According to HSE06, TmFeO3 (Pnma) has a density of 8.30 g/cm³ and an E_compound − E_competing phases of 10 meV/atom. As measured, it has a density of 8.155 g/cm³ (single crystal, X-ray density, X-ray diffraction). According to r2SCAN+rVV10, AuIn2Mg4 (I4/mmm) has a density of 5.67 g/cm³, an E_compound − E_competing phases of 16 meV/atom, a cohesive energy E_c of 2.61 eV per atom and a total DOS at the Fermi energy of 0.31 per eV per atom.